DFT results

compound; space group; case; method; result
BiSnIn2Au; P3m1; (0001) in-plane biaxial strain of +3%, no out-of-plane cell relaxation; r²SCAN+rVV10; DOS within ~0.2 eV of EF 0.467 states/eV per atom
Cu8Ge; I4/mmm; (001) in-plane biaxial strain of +0.5%; r²SCAN; "a 7.653 Å; unit cell dimension c 3.659 Å; mass density 9.005 g/cc; mean nearest-neighbour distance 2.532 Å; minimum first-shell distance around Ge 2.569 Å; distance from Ge to its farthest first-shell neighbor 2.581 Å"